First-principles data

Crystal & Functional & Remark & Thermochemical threshold at 0 K [eV] \\
\hline
gas-phase ion-pair dissociation e⁻ + WO$_{2}$Cl → WO$_{2}$⁺ + Cl⁻ + e⁻ & PBE0-D3(BJ)//ωB97X-D3(BJ) & not checked against measurements & 10.09 \\
dissociative attachment process e + NiF$_{2}$ → F⁻ + NiF in the gas phase & PBE0-D3(BJ)//ωB97X-D3(BJ) & not checked against measurements & 1.87 \\